Calculated properties

electron-attachment-induced fragmentation of vapor-phase WF3Cl into WF3⁻ and neutral Cl by r2SCAN-D4//ωB97X-D3(BJ) (remark: not checked against measurements; a ground state's spin is unsure) => Eth (thermochemical, 0 K) 2.91 eV
elementary step Ru(CO)3* + * → Ru(CO)2* + CO* on Ru(10-15) by rev-vdW-DF2 (remark: this method puts whole depositions too far uphill) => energy change of the surface reaction, each species adsorbed on its own -0.32 eV
gas-phase reaction [Mg(SMe)2]2 → 2 Mg(SMe)2 by a collision-limit estimate on CCSD(T)//PBE0-D3(BJ) (remark: not checked against measurements) => log10 of an upper bound on the high-pressure rate constant in s⁻¹ at 200 °C -3.6, log10 of an upper bound on the high-pressure rate constant in s⁻¹ at 300 °C 0.4, log10 of an upper bound on the high-pressure rate constant in s⁻¹ at 400 °C 3.2
interstitial C at the coherent interface of C54 TiSi2(001) with O-terminated α-quartz SiO2(0001), interfacial area of 0.59 nm² per solute, 1:1 surface-cell matching, rotated 0.1°, strains of -2.9% and -3.4% applied to SiO2, a the shortest and c the longest lattice axis by DFT (r2SCAN) (remark: this method missed its lab check; an idealized interface, with no sites tried inside the SiO2; the host has moments that may be an artifact; the conductor would break within itself first; the fracture surfaces are metastable; the bare oxygen-rich face may have a lower form) => effect of solute on work of separation, per solute atom, Rice-Wang (positive = cohesion-enhancing, negative = embrittling), TiSi2-side fracture surface carrying the solute -0.20 eV, change in interfacial work of separation ΔW_sep per area, solute on the TiSi2 side after fracture -0.05 J m⁻²